Computed values

## a free-standing (100) film of 6 cation layers cut from antipolar orthorhombic (Pbca) ZrO2, indexed on a 10.1 × 5.3 × 5.1 Å cell, in-plane lattice relaxed, with areas as cut, bare
r²SCAN+rVV10 results
remark: not checked against measurements
γ_surf (mean of both faces): 2.1 J/m^2
relative energy ΔE referenced to monoclinic P21/c bulk: 606.1 meV per cation
total energy of the corresponding bulk phase relative to the bulk m-phase (P21/c): 21.0 meV per cation
absolute difference in E_vac between the top and bottom surfaces: 0.00 eV

## low-density amorphous InGaZnO4 (4.75 g/cm³), O atom (neighbours Ga at 1.79 Å (which has 4 O), In at 2.09 Å (5 O), In at 2.21 Å (4 O); 2.82 Å from the defect) at an O vacancy (charge 0; the missing O was bonded to 1 In, 1 Ga and 1 Zn; nearest metals In at 1.5 Å, Zn at 1.7 Å, Ga at 2.7 Å, Zn at 2.9 Å and Zn at 3.5 Å)
r²SCAN with a full core hole results
remark: such values missed their lab check; a learned potential made the glass; includes a lasting rearrangement of the glass
O K-edge absorption onset shift relative to the same atom without the defect: -0.51 eV
change in oxygen K-edge X-ray absorption centroid energy from that of the same atom without the defect: -0.02 eV

## a-Ta2O5 (4.7 OH/nm²), reaction O-H* + HfCl4 → O-HfCl3* + HCl at a full inhibitor layer of acetic acid (bound by AcOH + OH* → C2H3O2* + H2O; 3.9 per nm²), less one molecule per cell,, A = 1.27 nm² per cell
optB88-vdW//r²SCAN+rVV10 results
remark: not checked against measurements; one patch of a glass that a learned potential made; other bonds change too; the slab has a lower form
final-state energy with products adsorbed, relative to reactants at infinite separation: -1.89 eV
reaction energy from the separated reactants to the separated products: -1.43 eV

## H:InP(001)-2×2, neutral Al atom on In's site, one hydrogen atom per dimer, 1.39 nm² surface cell
ωB97M-V//r²SCAN+rVV10 results
remark: r2SCAN+rVV10 missed its lab check
segregation energy from the tenth atomic layer to the second atomic layer (negative if favourable): 0.13 eV
segregation energy from the tenth atomic layer to the fourth atomic layer (negative if favourable): -0.20 eV
segregation energy from the tenth atomic layer to the sixth atomic layer (negative if favourable): 0.00 eV
segregation energy from the tenth atomic layer to the eighth atomic layer (negative if favourable): -0.06 eV